Calculated properties

| Compound | Space group | Theory | Volume [Å³ per atom] |
|---|---|---|---|
| Mg3InAlS6 | R3m, no. 160 | HSE06+D3(BJ) | 21 |